Computed values

1. 4H-SiC [P63mc], interstitial Pt, net spin 0 μB at charge 0 and 1 μB at charge -1: DD-r2SCAN (remark: such values missed their lab check) relaxation energy (charge 0, from the geometry of charge -1) 0.77 eV, Huang Rhys factor (charge 0, from the geometry of charge -1) 25, effective phonon energy (charge 0, along the 0/-1 configuration coordinate) 28 meV, effective phonon energy (charge -1, along the 0/-1 configuration coordinate) 30 meV, emission width at 0 K (hole capture at charge -1) 0.38 eV